Calculated properties

An In atom (bonded to 5 O; 2.86 Å from the defect) at an O vacancy holding two H (charge 0; as two H on metals; the missing O was bonded to 2 In and 1 Ga; nearest metals Ga at 1.8 Å, In at 2.3 Å, Zn at 2.8 Å, In at 2.9 Å and Zn at 3.5 Å) in a-InGaZnO4 obtained at a quenching rate of 270 K ps⁻¹ was studied in LAK on r2SCAN geometries (remark: such values missed their lab check, which had only other elements; a learned potential made the glass; includes a lasting rearrangement of the glass; the sign means little, as η is near 1), where its nuclear quadrupole interaction constant C_Q(¹¹⁵In) equals 159 MHz.